Compound; Symmetry; expt.; Method; Remark; Result
TbNi(SO4)(OH)3; Pnma; -; r2SCAN+U; 4f moments left out; "site magnetic moment (max.) 1.71 μB; net magnetization 0.00 T; ferromagnetic stabilization energy relative to the lowest competing magnetic order -7 meV per magnetic atom"
Co3Fe; Pm-3m, No. 221; -; DFT-r2SCAN; -; "site magnetic moment (max.) 2.92 μB; net magnetization 2.15 T; spin polarization ratio at the Fermi energy (absolute value) 54 %; ferromagnetic stabilization energy relative to the lowest competing magnetic order 191 meV per magnetic atom"
Fe2MnGe3; Cmmm, No. 65; -; DFT-r2SCAN; -; "site magnetic moment (max.) 2.52 μB; net magnetization 0.00 T; spin polarization ratio at the Fermi energy (absolute value) 0.00 %; ferromagnetic stabilization energy relative to the lowest competing magnetic order -8 meV per magnetic atom"
Cr8O21; P-1, No. 2; -; r2SCAN+U; -; "site magnetic moment (max.) 2.27 μB; net magnetization 0.00 T; ferromagnetic stabilization energy relative to the lowest competing magnetic order -15 meV per magnetic atom"
ZrCrO4; I41/amd, No. 141; -; r2SCAN+U; -; "site magnetic moment (max.) 2.04 μB; net magnetization 0.39 T; ferromagnetic stabilization energy relative to the lowest competing magnetic order 3 meV per magnetic atom"
Cu3O2H2F4; P21/c, No. 14; -; r2SCAN+U+rVV10; -; "site magnetic moment (max.) 0.77 μB; net magnetization 0.00 T; ferromagnetic stabilization energy relative to the lowest competing magnetic order -6 meV per magnetic atom"
Ta4FeGe; P4/mcc; -; DFT-r2SCAN; -; "site magnetic moment (max.) 1.46 μB; net magnetization 0.00 T; spin polarization ratio at the Fermi energy (absolute value) 0.00 %; ferromagnetic stabilization energy relative to the lowest competing magnetic order -16 meV per magnetic atom"
calcium manganate (CaMnO3); R-3, No. 148; CaMnO3 (orthorhombic perovskite, Pnma): ordered moment = 2.75 μB (for Mn); r2SCAN+U; -; "site magnetic moment (max.) 2.64 μB; net magnetization 0.00 T; ferromagnetic stabilization energy relative to the lowest competing magnetic order -22 meV per magnetic atom"
braunite (Mn7SiO12); -; -; DFT-r2SCAN; -; "site magnetic moment (max.) 4.09 μB; net magnetization 1.62 T; ferromagnetic stabilization energy relative to the lowest competing magnetic order 10 meV per magnetic atom"
Ta4MoFe; P4/mmm; -; DFT-r2SCAN; -; "site magnetic moment (max.) 1.64 μB; net magnetization 0.00 T; spin polarization ratio at the Fermi energy (absolute value) 0.00 %; ferromagnetic stabilization energy relative to the lowest competing magnetic order -8 meV per magnetic atom"
MnW2VB4; Imm2, No. 44; -; DFT-r2SCAN; -; "site magnetic moment (max.) 2.46 μB; net magnetization 0.00 T; spin polarization ratio at the Fermi energy (absolute value) 0.00 %; ferromagnetic stabilization energy relative to the lowest competing magnetic order -16 meV per magnetic atom"
Ni2MgO4; I41/amd, No. 141; -; r2SCAN+U; -; "site magnetic moment (max.) 0.98 μB; net magnetization 0.33 T; ferromagnetic stabilization energy relative to the lowest competing magnetic order 4 meV per magnetic atom"